First-principles data

| formula | functional | remark | separation work [J m⁻²] |
|---|---|---|---|
| fcc Ni (110) grown on half-Heusler LiAlGe (110) | r²SCAN+rVV10 | this method failed a lab check: work of separation | 3.48 |